{"formula": "SnSiC2", "sg": "P63mc", "xc": "PBE", "shear modulus (Hill average) [GPa]": 115.5, "Young's modulus (Hill average) [GPa]": 278.7, "elastic constant C11 [GPa]": 319.2, "elastic constant C12 [GPa]": 86.56, "elastic constant C13 [GPa]": 56.21}
{"formula": "Zr2WHfSi4", "sg": "#6", "xc": "SevenNet-0 (machine-learned potential)", "shear modulus (Hill average) [GPa]": 50.88, "Young's modulus (Hill average) [GPa]": 137.9, "Poisson's ratio (Hill average)": 0.355, "longitudinal speed of sound in a polycrystal [km/s]": 5.277, "transverse speed of sound in a polycrystal [km/s]": 2.500, "elastic Debye temperature [K]": 327.3}
{"formula": "Co3Pd2", "sg": "#12", "xc": "EAM (force field)", "shear modulus (Hill average) [GPa]": 56.58, "Young's modulus (Hill average) [GPa]": 154.2, "Poisson's ratio (Hill average)": 0.362, "longitudinal speed of sound in a polycrystal [km/s]": 5.095, "transverse speed of sound in a polycrystal [km/s]": 2.368, "elastic Debye temperature [K]": 339.2}
{"formula": "HgCd3S3Se", "sg": "#156", "xc": "PET-OMat-S (machine-learned potential)", "shear modulus (Hill average) [GPa]": 16.90, "Young's modulus (Hill average) [GPa]": 45.56, "elastic constant C11 [GPa]": 73.56, "elastic constant C12 [GPa]": 41.56, "elastic constant C13 [GPa]": 34.43, "elastic constant C33 [GPa]": 82.08}
{"formula": "SnSi11", "sg": "#8", "xc": "MACE-MPA-0 (machine-learned potential)", "shear modulus (Hill average) [GPa]": 33.24, "Young's modulus (Hill average) [GPa]": 85.01, "Poisson's ratio (Hill average)": 0.279, "Vickers hardness (empirical estimate) [GPa]": 5.019, "longitudinal speed of sound in a polycrystal [km/s]": 6.505, "transverse speed of sound in a polycrystal [km/s]": 3.602}
{"formula": "brizziite (NaSbO3)", "xc": "PBEsol", "shear modulus (Hill average) [GPa]": 37.42, "Young's modulus (Hill average) [GPa]": 96.84, "elastic constant C11 [GPa]": 206.7, "elastic constant C12 [GPa]": 94.01, "elastic constant C13 [GPa]": 26.96}
{"formula": "CaPbHf2O6", "sg": "P4/mmm", "xc": "r2SCAN", "shear modulus (Hill average) [GPa]": 91.22, "Young's modulus (Hill average) [GPa]": 233.5, "elastic constant C11 [GPa]": 363.1, "elastic constant C12 [GPa]": 84.07, "elastic constant C13 [GPa]": 84.03}
{"formula": "KLiPbN2", "sg": "#115", "xc": "PET-MAD-S 1.6 (machine-learned potential)", "shear modulus (Hill average) [GPa]": 15.59, "Young's modulus (Hill average) [GPa]": 42.28, "elastic constant C11 [GPa]": 102.1, "elastic constant C12 [GPa]": 32.24, "elastic constant C13 [GPa]": 25.60, "elastic constant C33 [GPa]": 76.00}
{"formula": "NaH6SO6F", "sg": "#146", "xc": "SevenNet-0 (machine-learned potential)", "shear modulus (Hill average) [GPa]": 15.25, "Young's modulus (Hill average) [GPa]": 41.16, "elastic constant C11 [GPa]": 67.91, "elastic constant C12 [GPa]": 29.61, "elastic constant C13 [GPa]": 36.79, "elastic constant C33 [GPa]": 68.54}
{"formula": "In2AlP3", "sg": "I-4m2", "case": "on the lattice of In2AlAs3", "xc": "PBEsol", "shear modulus (Hill average) [GPa]": 34.11, "Young's modulus (Hill average) [GPa]": 80.90, "elastic constant C11 [GPa]": 94.04, "elastic constant C12 [GPa]": 8.95, "elastic constant C13 [GPa]": 26.54}
{"formula": "Ba2InSbO6", "sg": "P4/mmm", "xc": "r2SCAN", "shear modulus (Hill average) [GPa]": 85.27, "Young's modulus (Hill average) [GPa]": 212.5, "elastic constant C11 [GPa]": 279.9, "elastic constant C12 [GPa]": 88.55, "elastic constant C13 [GPa]": 75.28}
{"formula": "WRuN2", "sg": "#156", "xc": "PET-OMat-S (machine-learned potential)", "shear modulus (Hill average) [GPa]": 53.47, "Young's modulus (Hill average) [GPa]": 149.2, "elastic constant C11 [GPa]": 291.3, "elastic constant C12 [GPa]": 146.8, "elastic constant C13 [GPa]": 216.4, "elastic constant C33 [GPa]": 564.9}